Computed values

zinc-blende silicon carbide, Er_Si, electrically neutral, paramagnetic with 1 unpaired e⁻ by DFT-r2SCAN => on-site force constant of Er along the softest direction 19.3 eV/Å², on-site force constant of Er along the intermediate principal axis 19.3 eV/Å², on-site force constant of Er along the stiffest direction 23.7 eV/Å²